Computed values

Formula; Space group; Case; Method; Remark; Result; expt.
Sr2F3Cl; R3m; (11-20) face, 6.3 Å slab; PBE+D3(BJ); doubtful: it includes the strain energy of another functional's geometry; surface energy 0.6 J/m²; -
In3Ga2AlP6; P3m1; -; GGA-PBE; -; "calculated widest gap near the Fermi level 0.794 eV; calculated gap between filled and empty levels 0.794 eV"; -
fcc titanium; -; (001) face, 12.3 Å slab; DFT-LDA; -; surface energy 1.9 J/m²; Ti (P63/mmc): mean surface energy = 1.7 J/m²
Mo2W3Ge4Si6; I4mm; As substituting for Ge (site 1 of 4), 12.5% As-doped; GGA-PBE; -; "lattice constant a 3.273 Å; lattice constant c 40.33 Å; mean distance from the doped site to its 10 nearest neighbours 2.742 Å; change in volume per atom 0.309 %"; -
AgSe; F-43m; Li substituting for Ag, 1 in 16; r2SCAN+D3(BJ); -; substitution energy -1.5 eV; -
Al2GaCa3Sb; Imm2; (100) face, 4.3 Å slab; r2SCAN+D3(BJ)-ATM; doubtful: it includes the strain energy of another functional's geometry; surface energy 0.9 J/m²; -
TlInSe2 (thallium indium diselenide); I4/mcm; (101) face, 5.1 Å slab; HSE; -; calculated band gap 2.4 eV; bulk TlInSe2 (I4/mcm): band gap = 1.1 eV
WMoS2Se2; P-6m2; Fe substituting for Mo, 1 in 4; PBE+D3(BJ); -; "net spin moment of the cell 2.016 μB; largest spin moment on one atom 1.846 μB"; -
La3VO6; P-62m; -; PET-OMat-S (machine-learned potential); -; volume 20 Å³ per atom; -
ordered Ge0.75Si0.25; R3m; Sb substituting for Ge (next to 4 Ge), on 1 of 48 sublattice sites; PET-MAD-S 1.6 (machine-learned potential); -; substitution energy 0.7 eV; -
rock-salt hafnium mononitride; -; -; GGA-PBEsol; -; density of states within about 0.4 eV of the Fermi level 0.300 states/eV per atom; -
Sr2H3I; P-3m1; neutral H vacancy (12-fold site), 24-atom cell, from the pure elements; r2SCAN+D3(BJ); doubtful: it includes the strain energy of another functional's geometry; defect formation energy 1.1 eV; -